formula, system, theory, remark, adsorption energy (negative if bound) [eV]
"EtSH adsorbed on aminated monoclinic HfO2(001), with 3.8 bridging NH2 and 3.8 bridging OH per nm²", "non-dissociative adsorption, θ = 0.95 nm⁻²", rev-vdW-DF2//r2SCAN+rVV10, "not checked against measurements; the surface is metastable, as it has a lower form", -0.57
"Al(iBu)3 adsorbed on hydroxylated α-Al2O3(0001), with 15.3 bridging OH per nm²", "non-dissociative adsorption, θ = 0.73 nm⁻²", rev-vdW-DF2//r2SCAN+rVV10, not checked against measurements, -1.59